Within r2SCAN with semicore states, an O atom (bonded to 3 In and 1 Ga at 1.98 to 2.43 Å) in amorphous 4:1:1 indium-gallium-zinc oxide (defect-free, quenched sample 3) (remark: such values missed their lab check; a learned potential made the glass; the sign means little, as η is near 1) is found to have a ¹⁷O C_Q of -1.47 MHz.
O interstitial in amorphous In-Ga-Zn-O (In:Ga:Zn = 1:1:2) (at a site where it rests at charge 0 as a peroxide ion, with O bonded to Ga at 2.13 Å, Zn at 2.16 Å, In at 2.22 Å, and O bonded to Ga at 1.91 Å, Zn at 2.10 Å, Zn at 2.11 Å) was studied in HISS (remark: a learned potential made the glass; not checked against measurements, and a related check on crystals missed; a single hole may be bound too weakly; one site in one model; includes a lasting rearrangement of the glass), where its effective U of the defect equals -0.51 eV.
Within PBE0-D3(BJ), the gas-phase reaction SiMe(NMe2)3 → Si(NMe2)3 + Me is found to have a bond-breaking enthalpy at 298 K of 371.9 kJ/mol and a reaction entropy ΔSr (298 K, 1 bar) of 177 J/(mol K).
the dissociation of SiHN(C(CH3)(NCH(CH3)2))(CH(CH3)2)* into SiN(C(CH3)(NCH(CH3)2))(CH(CH3)2)* and H* on the Cu(111) surface was studied in RPBE//rev-vdW-DF2 (remark: not checked against measurements), where its reaction energy at infinite separation of the adsorbed species equals -0.17 eV.
Within PBE0-D3(BJ)/SMD//B3LYP-D4 with no outer waters and a literature proton hydration energy, the formation of neutral [VO2(H2PO4)(H2O)3] and H⁺ from the [VO2(H3PO4)(H2O)3]⁺ cation in water (ligand, in any protonation state: phosphate) (remark: the same calculation in ωB97M-V/SMD missed its lab check; the method's mean absolute error on like measurements is 4.1 log units) is found to have a pK_a at 25 °C of -3.4.
C on O's site next to N on O's site in alpha-Al2O3 (R-3c) (charge 0, spin 1/2, about C1 symmetry, nucleus: Al with 5 O at 1.84 to 2.01 Å and 1 N at 1.92 Å, 2.81 Å from the atom with the most spin) was studied in r2SCAN on HSE06 geometries, where its N↑ − N↓ in the atom's Voronoi cell equals 0.018 electrons.
Within rev-vdW-DF2, CH3CH2CHCH2* dissociation to CH3CHCHCH2* + H* at the (10-11) surface of ruthenium (remark: not checked against measurements) is found to have a reaction energy at infinite separation of the adsorbed species of -0.59 eV.
An O atom (bonded to 3 In at 2.03 to 2.11 Å) in amorphous In2O3 (defect-free, quenched sample 4) was studied in HSE06 on r2SCAN geometries (remark: such values missed their lab check; a learned potential made the glass), where its ¹⁷O C_Q equals 3.18 MHz.
HfCl4 on suspended monolayer hexagonal BN (coverage 0.74 per nm², intact) was studied in RPA+rSE@PBEsol//r2SCAN+rVV10 (remark: not checked against measurements), where its adsorption energy E_ads (negative = exothermic) equals -0.40 eV.
Within r2SCAN meta-GGA, a Zn atom (bonded to 4 O; to 5 O without the defect; 2.29 Å from the defect) at an O vacancy holding two H (charge 0; as two H on metals; the missing O was bonded to 2 In and 2 Zn; nearest metals In at 2.1 Å, Zn at 2.2 Å, Zn at 2.3 Å, In at 2.3 Å and Zn at 3.3 Å) in amorphous indium-zinc oxide (2:1 In:Zn) (remark: such values missed their lab check; a learned potential made the glass) is found to have a ⁶⁷Zn quadrupolar coupling constant C_Q of 25.1 MHz and a ηQ of 0.42.
fluorine incorporated in place of oxygen in a low-density amorphous InGaZnO4 network (mass density 5.53 g/cm³) (at an O site originally bonded to Ga at 1.91 Å, Zn at 2.01 Å, Zn at 2.03 Å, Zn at 2.19 Å) was studied in r2SCAN meta-GGA (remark: a learned potential made the glass; not checked against measurements; one site in one model), where its ΔE_rxn of O vacancy filling (½F2 reference, charge 0 → +1, EF = EC, negative when favored) equals -5.17 eV and its ΔE_rxn of O vacancy filling (½F2 reference, charge +2 → +1, EF = EC, negative when favored) equals -4.60 eV.
Within TASK on r2SCAN geometries, ZnO (P63mc) with Al on 2.08% of the Zn sites (8.8×10²⁰ cm⁻³) (periodic array of neutral dopants, at the undoped r2SCAN lattice, no spin-orbit coupling) (remark: not checked against measurements) is found to have a height of the Fermi level above the conduction band bottom in the undoped crystal with the same free-electron density and a uniform neutralising background of 0.987 eV.